Calculated properties

We ran rev-vdW-DF2 on atomic hydrogen adsorbed on ruthenium (10-15) and found that its net adsorbate charge (Bader partitioning of the electron density) is -0.28 e, its work function change upon adsorption at one adsorbate per 1.35 nm² is 0.10 eV and its upper end of the adsorbate's harmonic vibrational spectrum is 1297 cm⁻¹.
When adsorbed CH3CO on Mo(321) is calculated with rev-vdW-DF2, the net adsorbate charge (Bader partitioning of the electron density) is -1.02 e, the work function change upon adsorption at one adsorbate per 1.11 nm² is -0.12 eV and the upper end of the adsorbate's harmonic vibrational spectrum is 3017 cm⁻¹.
We ran r2SCAN+rVV10 on acetic acid adsorbed on dried amorphous SiO2, with strained, exposed Si and 1.4 free OH per nm² (associative (non-dissociative) adsorption at 0.69 nm⁻²) (remark: one small patch, and a learned potential made the glass; the surface is metastable, as it has a lower form; at best metastable, as a reacted form is lower in r2SCAN+rVV10) and found that its Bader net charge on the adsorbed molecule or its fragments is -0.03 e and its adsorption-induced vacuum level shift is -0.84 eV.